First-principles data

Compound  System  Functional  Remark  Result
wurtzite GaN with Lu on 33.3% of the cation sites  (0001) film at -2% biaxial strain, one quasi-random Ga32Lu16N48 cell, lowest unconstrained path found for polarization reversal in 48 formula units  r2SCAN+rVV10  -  volume per cation site (TS) 25.75 Å^3; (c/a)_TS 1.669; calculated VBM–CBM gap (at the transition state) 2.25 eV
polar orthorhombic (Pca21) ZrO2 with uncompensated vacancies on 3.12% of the O sites  (001) film at +2% biaxial strain, Zr32O62 cell, uniform polarization reversal with oxygen crossing the cation planes, through Pbcm  r2SCAN+rVV10  -  volume per cation site (TS) 33.19 Å^3; calculated VBM–CBM gap (at the transition state) 1.65 eV
polar o-ZrO2 with 6.25% of the cations replaced by Er and 1.56% of the O sites left vacant as compensation  (111) film at +2% biaxial strain, one quasi-random Zr30Er2O63 cell, uniform polarization reversal through the tetragonal structure  r2SCAN+rVV10  4f levels left out  volume per cation site (TS) 34.79 Å^3; calculated VBM–CBM gap (at the transition state) 4.06 eV
La,H-codoped polar orthorhombic Hf0.5Zr0.5O2 (Pca2₁) with La on 3.12% of cation sites and H on 1.56% of anion sites  stress-free, one quasi-random Zr16Hf15LaO63H cell, uniform polarization reversal with the polar and spacer layers swapping roles  r2SCAN+rVV10  another path to the same state is lower  volume per cation site (TS) 36.03 Å^3; calculated VBM–CBM gap (at the transition state) 4.84 eV
non-polar orthorhombic (Pbcn) Hf0.75Zr0.25O2 with Al on 6.25% of the cation sites and compensating vacancies on 1.56% of the O sites  stress-free, one quasi-random Hf23Zr7Al2O63 cell  r2SCAN+rVV10  -  volume per cation site 35.72 Å^3